Simulation summary

Formula; Symmetry; Method; Result
Ta2MnCo3; R-3m; DFT-r2SCAN; "crystal density 12.81 g cm⁻³; energy above the convex hull of competing phases 139 meV atom⁻¹; energy of cohesion 5.64 eV/atom; DOS(EF) 1.05 per eV per atom"
rhombohedral Ba1 P2 Th1; R-3m; DFT-r2SCAN; "crystal density 5.96 g cm⁻³; energy above the convex hull of competing phases -55 meV atom⁻¹; energy of cohesion 5.28 eV/atom"
tetragonal Nd4 Pb1 Te3; I4/mmm; r2SCAN+rVV10; "crystal density 7.53 g cm⁻³; energy above the convex hull of competing phases -5 meV atom⁻¹; DOS(EF) 0.40 per eV per atom"
cubic Pt9 Rh3 Y4; Pm-3m; DFT-r2SCAN; "crystal density 14.81 g cm⁻³; energy above the convex hull of competing phases 34 meV atom⁻¹; energy of cohesion 6.16 eV/atom; DOS(EF) 0.71 per eV per atom"
orthorhombic Ga1 Sb3 Sn1 Zn1; Imm2; r2SCAN+rVV10; "crystal density 5.66 g cm⁻³; energy above the convex hull of competing phases 32 meV atom⁻¹; energy of cohesion 2.85 eV/atom; DOS(EF) 0.00 per eV per atom"
trigonal Sc1 Se3; P-31m; rev-vdW-DF2; "crystal density 3.55 g cm⁻³; energy above the convex hull of competing phases 224 meV atom⁻¹; DOS(EF) 0.04 per eV per atom"
Ta16W16O87Te; R3m; DFT-r2SCAN; "crystal density 6.33 g cm⁻³; energy above the convex hull of competing phases 50 meV atom⁻¹; energy of cohesion 6.78 eV/atom"
monoclinic Cd1 Cl2 H6 N2; C2/m; r2SCAN+rVV10; "crystal density 2.77 g cm⁻³; energy above the convex hull of competing phases -60 meV atom⁻¹; energy of cohesion 3.24 eV/atom"